compound & case & theory & remark & result \\
\hline
gaseous HfBr(NMe2)2 & name: bromobis(dimethylamido)hafnium & ωB97M-V//ωB97X-D3(BJ) & not checked against measurements & vertical ionization energy 6.14 eV; adiabatic ionisation potential (AIP) 5.96 eV; EA (vertical) 0.36 eV; adiabatic electron affinity 0.50 eV; VDE of the anion 0.64 eV \\
amorphous In-Ga-O with In:Ga = 1:2 & O atom (bonded to 1 In and 2 Ga; 3.78 Å from the defect) at an O vacancy holding one H (charge +1; as H on metal; the missing O was bonded to 1 In and 3 Ga; nearest metals Ga at 2.1 Å, Ga at 2.1 Å, In at 2.2 Å, Ga at 2.4 Å and Ga at 3.2 Å) & r2SCAN & not checked against measurements; a learned potential made the glass; without the cell's charged background, about 0.2 eV higher per unit of positive charge; with the core hole its sign may differ & initial-state ΔBE(O 1s) vs. the O mean in the defect-free film -0.12 eV; initial-state ΔBE(O 1s) vs. the same atom without the defect -0.03 eV \\